Simulation summary

With r2SCAN meta-GGA, we obtain for O vacancy with added H near the amorphous HfO2/amorphous SiO2 interface (model 2) (z = 0.3 Å into amorphous HfO2, with z = 0 at interface 1) (remark: one site in one model; shallow levels aren't counted; the passivant doesn't stay bonded at the defect) a stable charge state at the VBM of amorphous HfO2 of 3 e and an equilibrium defect charge in the n-type limit, EF = EC of amorphous HfO2 of -1 e.
With HISS, we obtain for interstitial O near the interface of amorphous HfO2 on amorphous Al2O3 (0.9 Å into the amorphous Al2O3 from interface 2, bonded to 2 O at charge +2, bonded to 2 Al + 2 Hf at charge -2) (remark: one site in one model; shallow levels aren't counted; the defect moves or rebonds away from this site; its depth differs with its charge) a stable charge state at the VBM of amorphous HfO2 of 2 e and an equilibrium defect charge in the n-type limit, EF = EC of amorphous HfO2 of -2 e.